DFT results

## initially bare GaN(10-10), after adsorbing 4.1 HF per nm², 0.99 nm² cell
r2SCAN+rVV10 results
initial mean Bader charge of surface Ga later bonded to 1 added F: 1.55 e
final-state mean Bader charge of surface gallium bonded to 1 added F: 1.80 e
initial mean bond distance to back-bonded N neighbours, intact bonds, for surface Ga that takes up 1 added F: 1.867 Å
final mean length of surviving Ga–N back bonds at surface Ga coordinated by 1 added F: 1.935 Å